First-principles data

Task: estimate the r²SCAN+rVV10 result for the (10-10) surface of wurtzite (P63mc) GaN (chemical potential of water -1.5 eV, referenced to the energy of a free H2O molecule at 0 K, lowest-energy termination identified) (remark: not checked against measurements).
Answer: water uptake per unit area 6.1 H2O per nm²